DFT results

Task: estimate the PBE+D3 result for Ga5InAs2P4 (P1, No. 1) (remark: doubtful: it includes the strain energy of another functional's geometry).
Answer: energy of mixing from Ga3AsP2 and In3AsP2 in the Cmc21 structure 5.403 meV/atom